DFT results

Si(100)-(2×1):H with one H per dimer atom, etch step (*Si)2(*SiH)SnH + H(g) → (*Si)2SnH2 + *SiH• (H• breaking the Sn-Si dimer bond, from the Sn side; Sn in place of the reacting Si atom), computational cell spanning 1.18 nm² in the surface plane
functional: r2SCAN+rVV10
equilibrium length of the product's new Sn-H bond: 1.72 Å